Computed values

monoclinic BaMg<sub>11</sub>Zn in C2/m, neutral vacant Ba site (VBa), 52-atom host supercell, chemical potentials taken from the elemental phases / HSE (remark: doubtful: it includes the strain energy of another functional's geometry) / formation energy E<sub>f</sub>: 2.75 eV